First-principles data

the reaction CH2CCH2* → CH2CCH* + H* on Mo(321) by harmonic transition-state theory on rev-vdW-DF2 (remark: this method missed its lab check on barriers) → log10 of the forward rate coefficient in s⁻¹ at 200 °C 10.4, log10 of the forward rate coefficient in s⁻¹ at 300 °C 10.9, log10 of the forward rate coefficient in s⁻¹ at 400 °C 11.2, log10 of the reverse rate constant in s⁻¹ at 300 °C, per site at unit coverages 3.3, log10 of the reaction probability per gas-surface collision at 300 °C 0.0
CH$_3$NHCH* dissociation to CH$_3$NHC* + H* at the (0001) surface of ruthenium by harmonic transition-state theory on RPBE//rev-vdW-DF2 → log10 of the forward rate coefficient in s⁻¹ at 200 °C 13.0, log10 of the forward rate coefficient in s⁻¹ at 300 °C 13.0, log10 of the forward rate coefficient in s⁻¹ at 400 °C 13.1, log10 of the reverse rate constant in s⁻¹ at 300 °C, per site at unit coverages 6.6
dissociation of adsorbed HCl into adsorbed Cl and H on Rh(111) with 7.9 preadsorbed CO per nm², 1.01 nm² cell by harmonic transition-state theory on RPBE//rev-vdW-DF2 (remark: the reactant is unbound in this method, so this means little) → log10 of the forward rate coefficient in s⁻¹ at 200 °C 11.5, log10 of the forward rate coefficient in s⁻¹ at 300 °C 11.8, log10 of the forward rate coefficient in s⁻¹ at 400 °C 12.0